DFT results

| Crystal | Theory | Result |
|---|---|---|
| orthorhombic CaZrO3 | rVV10 | second-order elastic constant C33 252 GPa; second-order elastic constant C44 79.0 GPa; second-order elastic constant C66 88.9 GPa |
| filled skutterudite LaFe4Sb12 | DFT-LDA | site-resolved spin magnetic moment of Fe 0.00 μ_B |